According to HSE06 on r2SCAN geometries, an O atom (bonded to 1 In, 1 Ga and 1 Zn; 2.57 Å from the defect) at an O vacancy holding two H (charge 0; as two H on metals; the missing O was bonded to 1 In, 2 Ga and 1 Zn; nearest metals Ga at 1.8 Å, Ga at 2.1 Å, In at 2.1 Å, Zn at 2.6 Å and Zn at 3.6 Å) in a-In–Ga–Zn–O with cation ratio In:Ga:Zn = 1:2:1 (remark: such values missed their lab check; a learned potential made the glass) has a C_Q(¹⁷O) of 4.86 MHz.
According to DFT (r2SCAN), a contact between two silicon-terminated (111) faces of fluorite-phase NiSi<sub>2</sub> with 14.3 oxygen atoms per square nanometer in between (stack order bottom → top, close-packed atomic rows parallel, both electrodes aligned) (remark: an idealized interface; a lower structure may exist) has a Bader charge transfer per unit area, O (positive when the O donates electrons) of -24.2 e/nm².
At the DD-r2SCAN level, F on O's site in HfZrO4 in Pc (an ordered alloy, in its lowest form at each charge) (remark: not checked against measurements) shows a (0/-1) charge transition level above the VBM of 5.83 eV, a rate of change with pressure of E<sub>T</sub> − E<sub>V</sub> for the (0/-1) level of 8 meV/GPa and a d[E<sub>C</sub> − ε(0/-1)]/dP of 5 meV/GPa.
According to DFT (r2SCAN), an oxygen interstitial next to hydrogen at an interstitial site in α-aluminum(III) oxide in R-3c (net charge -1 e) (remark: such values missed their lab check) has an O 1s XPS binding energy shift from the pristine host (initial-state approximation, one atom 3.1 Å away from the defect center) of -0.61 eV, an O 1s XPS binding energy shift from the pristine host (initial-state approximation, one atom 3.4 Å away from the defect center) of -1.09 eV, an O 1s XPS binding energy shift from the pristine host (initial-state approximation, one atom 5.1 Å away from the defect center) of -0.75 eV, an O 1s XPS binding energy shift from the pristine host (initial-state approximation, one atom 5.2 Å away from the defect center) of -0.60 eV and an O 1s XPS binding energy shift from the pristine host (initial-state approximation, one atom 5.3 Å away from the defect center) of -0.71 eV.